First-principles data

Compound; Symmetry; System; Method; Theoretical band gap [eV]
ordered NaMg1.2Zn0.8AlS4; Pc, no. 7; -; DFT (r2SCAN); 3.78
Ta3Co intermetallic; P4/mmm, no. 123; spin polarization neglected; DFT (r2SCAN); 0.00